First-principles data

Cs2AgBiBr6 in Fm-3m (+2% biaxial strain in the (111) plane) was studied in CHGNet 0.3.0 (machine-learned potential), where its strain energy Es equals 1.225 meV atom⁻¹ and its average in-plane normal stress (+ tensile, − compressive) equals 0.252 GPa.
Ba2AgAuIn in Imm2 (+2.4% uniaxial strain along [010]) was studied in r2SCAN (remark: doubtful), where its d_min(Ag–first shell) equals 2.949 Å and its largest Ag–ligand distance in the first coordination shell equals 2.956 Å.
orthorhombic CrFeIr2 in Pmmm, no. 47 (+3% (001) biaxial strain) was studied in PBEsol+SOC (remark: doubtful), where its density of states within about 0.2 eV of the Fermi energy equals 1.097 states/eV per atom, its maximum atom-resolved spin moment equals 2.460 μ_B and its magnitude of the largest atomic orbital magnetic moment equals 0.108 μ_B.
Within LDA, CaAgTeBr in R-3m (on the lattice of CaAgTeI) is found to have an electron effective mass of 0.28 mₑ.